Calculated properties

bare TiN(100) slab, reaction C4H4N* + H2 → pyrrole + H* at a full inhibitor layer of pyrrole (bound by pyrrole → C4H4N* + ½ H2; 3.9 per nm²), lateral cell area 1.78 nm², under 10 Pa of gas by transition-state theory on r2SCAN+rVV10 (remark: this method missed its lab check on layers' densities and losses; a lower path may exist) -> base-10 logarithm of the reverse rate coefficient in s⁻¹ at 250 °C 8.2, log10 of the probability of reaction per gas-surface collision at 250 °C -10.7
clean W(110), reaction [C6H6N]* + HfCp2Cl2 → Cl* + [C6H6N]Hf(C5H5)2Cl* (HfCp2Cl2 = dichlorobis(cyclopentadienyl)hafnium) at a full inhibitor layer of aniline (bound by aniline → C6H6N* + ½ H2; 2.7 per nm²), less one molecule per cell,, lateral cell area: 1.48 nm² by optB88-vdW//r2SCAN+rVV10 (remark: not checked against measurements; from a constrained structure, not a true saddle) -> transition-state energy referenced to the reactants at infinite separation 0.20 eV, activation barrier from the adsorbed state 1.34 eV
clean Co(0001), reaction Co(CO)3(NO) → Co(CO)2(NO)* + CO*, lateral cell area: 0.84 nm² by RPBE//r2SCAN+rVV10 (remark: not checked against measurements) -> reaction energy from the separated reactants to the adsorbed products -0.64 eV
Si0.5Ge0.5(100), with OH on each dimer's Si and H on its Ge, on alternate sides of the row, reaction O-H* + RuO4 → O-RuO3(OH)*, 1.22 nm² cell by HSE06-D3(BJ)//r2SCAN+rVV10 (remark: r2SCAN+rVV10 missed its lab check on barriers; a lower path may exist; one random arrangement of the alloy) -> transition-state energy referenced to the reactants at infinite separation -0.35 eV
a-HfO₂ slab with 6.7 surface OH per nm², reaction O-H* + LaCp3 → O-La(C5H5)2* + CpH (LaCp3 = tris(cyclopentadienyl)lanthanum) at a full inhibitor layer of aniline (bound by aniline + OH* → C6H6N* + H2O; 4.2 per nm²), lateral cell area 1.19 nm², under 10 Pa of gas by transition-state theory on HSE06-D3(BJ)//r2SCAN+rVV10 (remark: not checked against measurements; a surface atom is drawn up, over an unknown barrier; an unconfirmed saddle; one patch of a glass that a learned potential made; with estimated vibrations) -> log10 of the net rate per site in s⁻¹ at 150 °C, for this reaction in the absence of competing ones -27.1, log10 of the net rate per site in s⁻¹ at 250 °C, for this reaction in the absence of competing ones -22.4, log10 of the net rate per site in s⁻¹ at 350 °C, for this reaction in the absence of competing ones -19.1
bare Ru(0001), reaction Ru(acac)2(CO)2 → Ru(acac)2(CO)* + CO* (Ru(acac)2(CO)2 = bis(acetylacetonato)dicarbonylruthenium) at a full inhibitor layer of bis(dimethylamino)dimethylsilane (bound by SiMe2(NMe2)2 → SiC6H17N2* + ½ H2; 1.9 per nm²), less one molecule per cell,, 1.57 nm² cell by r2SCAN+rVV10 (remark: not checked against measurements) -> transition-state energy referenced to the reactants at infinite separation -2.54 eV, activation barrier from the adsorbed state 0.09 eV, inhibitor-induced shift in transition-state energy (inhibited minus uninhibited surface, each at its best site) 1.28 eV, reaction energy from the separated reactants to the adsorbed products -3.00 eV
methylated amorphous SiO2 (a model of SiOCH), with 2.8 Si-CH3 and 1.4 OH per nm², carrying the product of O-H* + Mo(C6H6)2 → O-Mo(C6H6)(C6H6·H)*, reaction Mo(C6H6)(C6H6·H)* + H2 → Mo(C6H6·H)(H2)* + C6H6 (with the co-reactant's H-H bond parted), lateral cell area 1.45 nm², under 10 Pa of gas by transition-state theory on ωB97M-V//r2SCAN+rVV10 (remark: not checked against measurements; a lower path may exist; one patch of a glass that a learned potential made; the adsorbed product is no minimum; the slab may have a lower form) -> log10 of the net rate per site in s⁻¹ at 150 °C, for this reaction in the absence of competing ones -7.2, log10 of the net rate per site in s⁻¹ at 250 °C, for this reaction in the absence of competing ones -5.2, log10 of the net rate per site in s⁻¹ at 350 °C, for this reaction in the absence of competing ones -3.7, log10 of the net rate per site in s⁻¹ at 450 °C, for this reaction in the absence of competing ones -2.7
Si(100)-(2×1), with one H on each dimer atom versus amorphous Si3N4 with 4.3 NH2 and 4.3 NH per nm², initial uptake of bis(acetylacetonato)dioxomolybdenum with no inhibitor, precursor supplied at 10 Pa by transition-state theory on optB88-vdW//r2SCAN+rVV10 (no better than guessing on published processes) (remark: r2SCAN+rVV10 missed its lab check on sticking probabilities; first steps on ideal surfaces, not a film's selectivity; one patch of a glass that a learned potential made; the limits are for a further step that takes 1 s or no time; the slab has a lower form; this approach missed its lab check on selectivity; uptake on Si3N4 may be too low) -> lower bound for the base-10 logarithm of the ratio of uptake rates on H-passivated Si versus Si₃N₄ at 350 °C -4.3, high end of the range of log10(rate of uptake on Si with H termination / rate on Si₃N₄) at 350 °C -2.0
bare cubic TaN(100), distorted, pentakis(dimethylamido)tantalum adsorbed, 1.54 nm² cell by optB88-vdW//r2SCAN+rVV10 (remark: not checked against measurements; its electronic state is in doubt; the adsorbed molecule has a nearly broken bond; the ideal slab's distortion is peculiar to this cell) -> adsorption energy for molecular (undissociated) adsorption, negative if favourable -2.47 eV
(0001) face of 4H-SiC with a single hydrogen atom on every outermost silicon, reaction Si-H* + Ru(PhEt)(Et-chd) → Si-Ru(Et-chd)(PhEt·H)* (Ru(PhEt)(Et-chd) = (1-ethyl-1,4-cyclohexadiene)(ethylbenzene)ruthenium), lateral cell area: 0.98 nm² by r2SCAN+rVV10 (remark: on the hexagonally stacked one of this polytype's two terraces) -> net Bader charge of the reacting Si atom at the TS 2.17 e, net Bader charge of the reacting H atom at the TS -0.03 e, net Bader charge of the reacting Ru atom at the TS 0.23 e, net Bader charge of the reacting C atom at the TS -0.09 e
amorphous WO3 with 4.1 OH per nm² (a model of tungsten's native oxide), reaction O-H* + HfCl4 → O-HfCl3* + HCl at a full inhibitor layer of butylphosphonic acid (bound by BuPO3H2 + OH* → PC4H10O3* + H2O; 1.4 per nm²), 1.46 nm² cell, gas at 10 Pa by transition-state theory on r2SCAN+rVV10 (remark: not checked against measurements; one patch of a glass that a learned potential made; with estimated vibrations) -> log10 of the net rate per site in s⁻¹ at 150 °C, for this reaction in the absence of competing ones 3.8, log10 of the net rate per site in s⁻¹ at 250 °C, for this reaction in the absence of competing ones 3.5, log10 of the net rate per site in s⁻¹ at 350 °C, for this reaction in the absence of competing ones 2.9
bare Pt(111), reaction Ru(tmm)(CO)3 → Ru(tmm)(CO)2* + CO* (Ru(tmm)(CO)3 = tricarbonyl(trimethylenemethane)ruthenium) at a full inhibitor layer of butylphosphonic acid (bound by BuPO3H2 → PC4H10O3* + ½ H2; 4.8 per nm²), 1.67 nm² cell, gas at 10 Pa by transition-state theory on rev-vdW-DF2//r2SCAN+rVV10 (remark: not checked against measurements; from a constrained structure, not a true saddle; the final products' energy is unknown; the inhibitors move aside, over an unknown barrier; with estimated vibrations) -> log10 of the net rate per site in s⁻¹ at 150 °C, for this reaction in the absence of competing ones -40.0, log10 of the net rate per site in s⁻¹ at 250 °C, for this reaction in the absence of competing ones -32.7, log10 of the net rate per site in s⁻¹ at 350 °C, for this reaction in the absence of competing ones -27.7
amorphous MoO3 with 4.1 OH per nm² (a model of molybdenum's native oxide), carrying the product of Ru(dmbd)(CO)3 → Ru(dmbd)(CO)2* + CO, reaction Ru(dmbd)(CO)2* + H2 → RuH(dmbd)(CO)2* + H* (with that H on an atom that held the fragment), lateral cell area 1.46 nm², under 10 Pa of gas by transition-state theory on optB88-vdW//r2SCAN+rVV10 (remark: not checked against measurements; from a constrained structure, not a true saddle; its electronic state is in doubt; one patch of a glass that a learned potential made; the precursor's own reaction is doubtful; the reference surface relaxed to a lower form; with estimated vibrations) -> base-10 logarithm of the reverse rate coefficient in s⁻¹ at 250 °C 1.5
amorphous Si₃N₄ surface with 4.3 NH₂ nm⁻² and 4.3 NH nm⁻², reaction N-H* + Ru(EtCp)2 → N-Ru(EtCp)* + EtCpH (Ru(EtCp)2 = bis(ethylcyclopentadienyl)ruthenium) at a full inhibitor layer of 1,2-ethanedithiol (bound by ethanedithiol + NH2* → C2H5S2* + NH3; 3.4 per nm²), less one molecule per cell,, lateral cell area: 1.16 nm² by optB88-vdW//r2SCAN+rVV10 (remark: not checked against measurements; its edge-sharing tetrahedra may be unusually reactive; one patch of a glass that a learned potential made; the reference layer relaxed to a lower form; the slab has a lower form) -> reaction energy from the separated reactants to the adsorbed products 1.00 eV
hydroxylated monoclinic ZrO2(-111), with 4.5 bridging OH per nm², reaction [C2H3O2]* + HfCl4 → Cl* + [C2H3O2]HfCl3* at a full inhibitor layer of acetic acid (bound by AcOH + OH* → C2H3O2* + H2O; 4.5 per nm²), less one molecule per cell,, 1.33 nm² cell, gas at 10 Pa by transition-state theory on optB88-vdW//r2SCAN+rVV10 (remark: not checked against measurements; a higher saddle may lie on the way; an unconfirmed saddle; in the adsorbed product the ligand only bridges to the surface; the product can fall back, so it assumes a further step that takes 1 s; with estimated vibrations) -> log10 of the net rate per site in s⁻¹ at 150 °C, for this reaction in the absence of competing ones 2.6, log10 of the net rate per site in s⁻¹ at 250 °C, for this reaction in the absence of competing ones 2.1, log10 of the net rate per site in s⁻¹ at 350 °C, for this reaction in the absence of competing ones 1.8
a-Ta₂O₅ slab with 4.7 surface OH per nm², reaction MoCl5 → MoCl4* + Cl* at a full inhibitor layer of trimethoxy(propyl)silane (bound by Si(nPr)(OMe)3 + H* → SiC5H13O2* + CH4O; 1.6 per nm²), lateral cell area: 1.27 nm² by r2SCAN+rVV10 (remark: not checked against measurements; in the adsorbed product the ligand only bridges to the surface; one patch of a glass that a learned potential made; the slab has a lower form) -> reaction energy from the separated reactants to the adsorbed products -1.19 eV